Simulation summary

Calculations on the etch step (*Si)(*SiH)2SiH + H2O(g) → (*Si)(*SiH)2Si(OH) + H2(g) (H2O replacing H) on H-Si(110) surface with each top Si atom singly terminated (1.25 nm² supercell) with RPBE//r2SCAN+rVV10 (remark: r2SCAN+rVV10 missed its lab check on barriers) yield an activation barrier relative to the adsorbed reactants of 1.74 eV, a saddle-point energy relative to the separated-reactant asymptote of 1.79 eV, an E(TS) − E(adsorbed products) of 2.14 eV and an overall energy barrier (largest increase from any state to a subsequent one, including desorption) of 1.79 eV.
With RPBE//r2SCAN+rVV10, we obtain for the etch step (*O)3SiF + HF(g) + HF(g) → (*O)2SiF2 + *OH + HF(g) (HF breaking the Si-O back bond, with a second HF as the proton's relay) on amorphous SiO2 terminated with free OH groups at 1.4 per nm² (1.45 nm² slab cell, reaction at the Si with starting bonds of 1.58 Å to F and 1.63, 1.63 and 1.65 Å to O, of which the 1.65 Å one is cleaved) (remark: r2SCAN+rVV10 missed its lab check on barriers; a lower adsorbed state, with the proton already passed, may exist; a lower path may exist; one patch of a glass that a learned potential made; one site of one small amorphous model; other bonds change too; the surface is metastable, as it has a lower form) an activation barrier relative to the adsorbed reactants of 0.92 eV and an overall energy barrier (largest increase from any state to a subsequent one, including desorption) of 1.01 eV.